First-principles data

Crystal, Symmetry, System, Method, Remark, Cleavage energy Ecl [J/m^2]
rhombohedral SiTe, "R-3m, no. 166", "two-dimensional crystal, 1 layer", r2SCAN+rVV10, -, 0.30
orthorhombic LaTe2S, "Cmcm, no. 63", "two-dimensional crystal, 2 layers", rVV10, doubtful, 0.58
orthorhombic ScPoBr, "Pmmn, no. 59", "two-dimensional crystal, 2 layers", PET-MAD-S 1.6+D3(BJ) (machine-learned potential), -, 0.25
rhombohedral SbSeCl, "R-3m, no. 166", "two-dimensional crystal, 1 layer", rVV10, -, 0.31
monoclinic ZrSn2S2Se4, "Cm, no. 8", "two-dimensional crystal, 1 layer", rVV10, -, 0.35
tetragonal CaHI, "P4/nmm, no. 129", "two-dimensional crystal, 3 layers", HSE06+D3, doubtful: the cell may not be fully relaxed, 0.18
triclinic CrGe2F6, "P-1, no. 2", "two-dimensional crystal, 2 layers", r2SCAN+rVV10, -, 0.22
monoclinic Zr3S2Se4, "C2/m, no. 12", "two-dimensional crystal, 1 layer", rVV10, -, 0.38